DFT results

Calculations on monoclinic Ag3Cl6F2Ir (space group C2/m, No. 12) with r²SCAN yield a plasma frequency of 1.09 eV, a rms Fermi velocity of 1.34 ×10⁵ m/s, a resistivity times mean free path of 60.5 ×10⁻¹⁶ Ω m², a lowest plasma frequency of 0.73 eV, a highest plasma frequency of 1.26 eV and a resistivity times mean free path along best axis of 41.4 ×10⁻¹⁶ Ω m².

Calculations on cubic NbRhRuSc (space group F-43m, No. 216) with r²SCAN yield a plasma frequency of 4.03 eV, a rms Fermi velocity of 3.62 ×10⁵ m/s and a resistivity times mean free path of 11.6 ×10⁻¹⁶ Ω m².

Calculations on hexagonal AgCuLa2Si2 (space group P-6m2, No. 187) with r²SCAN yield a plasma frequency of 2.06 eV, a rms Fermi velocity of 3.73 ×10⁵ m/s, a resistivity times mean free path of 49.5 ×10⁻¹⁶ Ω m², a lowest plasma frequency of 0.84 eV, a highest plasma frequency of 2.45 eV and a resistivity times mean free path along best axis of 36.3 ×10⁻¹⁶ Ω m².

With r²SCAN, we obtain for hexagonal GaN2Ti4Zn (space group P-6m2, No. 187) a plasma frequency of 2.48 eV, a rms Fermi velocity of 2.72 ×10⁵ m/s, a resistivity times mean free path of 23.4 ×10⁻¹⁶ Ω m², a lowest plasma frequency of 1.98 eV, a highest plasma frequency of 2.69 eV and a resistivity times mean free path along best axis of 21.6 ×10⁻¹⁶ Ω m².

Calculations on tetragonal Ga3NbTi4 (space group I4/mcm, No. 140) with r²SCAN yield a plasma frequency of 2.48 eV, a rms Fermi velocity of 2.45 ×10⁵ m/s, a resistivity times mean free path of 23.0 ×10⁻¹⁶ Ω m², a lowest plasma frequency of 1.84 eV, a highest plasma frequency of 3.42 eV and a resistivity times mean free path along best axis of 15.0 ×10⁻¹⁶ Ω m².

With r²SCAN, we obtain for tetragonal Ca2Ge3MnRh4 (space group P-4m2, No. 115) a plasma frequency of 2.74 eV, a rms Fermi velocity of 3.77 ×10⁵ m/s, a resistivity times mean free path of 26.8 ×10⁻¹⁶ Ω m², a lowest plasma frequency of 2.70 eV, a highest plasma frequency of 2.82 eV and a resistivity times mean free path along best axis of 25.5 ×10⁻¹⁶ Ω m².

Calculations on tetragonal AgPd9Ta2 (space group P4/mmm, No. 123) with r²SCAN yield a plasma frequency of 3.08 eV, a rms Fermi velocity of 5.30 ×10⁵ m/s, a resistivity times mean free path of 30.0 ×10⁻¹⁶ Ω m², a lowest plasma frequency of 2.17 eV, a highest plasma frequency of 3.45 eV and a resistivity times mean free path along best axis of 24.0 ×10⁻¹⁶ Ω m².

Calculations on monoclinic Ag2Ga8Ir (space group C2/m, No. 12) with r²SCAN yield a plasma frequency of 4.85 eV, a rms Fermi velocity of 8.16 ×10⁵ m/s, a resistivity times mean free path of 18.0 ×10⁻¹⁶ Ω m², a lowest plasma frequency of 3.66 eV, a highest plasma frequency of 6.02 eV and a resistivity times mean free path along best axis of 12.4 ×10⁻¹⁶ Ω m².